First-principles data

Crystal & System & Theory & Remark & Axial ⁴⁷Ti hyperfine coupling b (A∥ = a + 2b) [MHz] \\
\hline
m-HfO₂ & Sn substitutional on Hf paired with a Ti substitutional on Hf, charge +1, spin 1/2, about C1 symmetry, nucleus: Ti with 7 O at 1.89 to 2.24 Å, part of the defect, 2.06 Å from the atom with the most spin & HSE06 hybrid DFT & transition-metal guests' couplings missed their lab check; the orbital term is left out, and may be large & -0.27 \\